{"compound": "aluminium oxide (Al2O3)", "system": "O primary knock-on atom (PKA), α-Al2O3 structure type, 4 coordinating Al atoms, supercell of 190 atoms at 0 K, launched along [-0.57 1 -0.43 -0.25] with 32.6 eV of kinetic energy, 48° from the vector to a coordinating atom, O atom 4.5 Å ahead lying 1.1 Å off the recoil line, individual trajectory", "method": "HSE06 on r²SCAN geometries", "remark": "not checked against measurements", "excess potential energy ΔE_pot over the pristine lattice at the trajectory's highest-energy snapshot [eV]": 23.77}
{"compound": "ordered Si0.5Ge0.5", "space_group": "F-43m", "system": "Si primary knock-on atom (PKA), primary knock-on atom with 4 bonds to Ge, given 20.6 eV of kinetic energy roughly 3° from [110], 38° from head-on with a bonded neighbor, aimed 0.2 Å wide of the Si atom 3.9 Å ahead, one 144-atom simulation at 0 K", "method": "HSE06 on r²SCAN geometries", "remark": "not checked against measurements", "excess potential energy ΔE_pot over the pristine lattice at the trajectory's highest-energy snapshot [eV]": 16.67}